With PBEsol, we obtain for Rb<sub>2</sub>Pd<sub>3</sub>Se<sub>4</sub> in Fddd, orthorhombic (-1% [010] uniaxial strain) a longest distance from Rb to its first shell of neighbours of 4.193 Å and a mean transverse strain of 0.356 %.